RPBE run on Mo diffusion along the Σ3 (112)[1-10] symmetric tilt grain boundary in bcc W (remark: the same calculation in r2SCAN missed its lab check) finished: migration barrier of the pair of substitutional Mo and a vacancy on W sites (along [1-10]) = 1.56 eV, migration barrier of the pair of substitutional Mo and a vacancy on W sites (along [11-1]) = 1.36 eV